Simulation summary

Calculations on gaseous CHF=CH (name: 2-fluorovinyl radical) with binary-encounter-Bethe (BEB) theory on G0W0 levels//ωB97X-D3(BJ) (remark: not checked against measurements) yield a σ_ion (total, electron impact, 100 eV) of 5.55 Å², a σ_ion (total, electron impact, 200 eV) of 4.69 Å², a σ_ion (total, electron impact, 500 eV) of 2.90 Å² and a σ_ion (total, electron impact, 1000 eV) of 1.79 Å².

Calculations on perfect face-centred cubic Cu (T = 0 K, pulled ⊥ (114), fixed transverse lattice, no shear, minimal cell (no slip possible), σ > 0 in tension) with DFT (r2SCAN) yield a stress along the loading direction at 18% strain of 21.4 GPa, a stress along the loading direction at 21% strain of 22.7 GPa, a stress along the loading direction at 24% strain of 23.4 GPa, a stress along the loading direction at 27% strain of 23.8 GPa, a stress along the loading direction at 30% strain of 23.9 GPa and a stress along the loading direction at 30.75% strain of 23.9 GPa.